First-principles data

scattering in proportion to the density of states in r2SCAN gives RbK2As (Fm-3m, No. 225) (temperature: 600, doping: 21) a Seebeck coefficient at 600 K and a hole concentration of 10²¹ cm⁻³ with a scattering rate proportional to the density of states of 232 uV/K.
scattering in proportion to the density of states in r2SCAN with spin-orbit coupling predicts that rock-salt copper(I) chloride has a Seebeck coefficient at 600 K and a hole concentration of 10²¹ cm⁻³ with a scattering rate proportional to the density of states of 231 uV/K.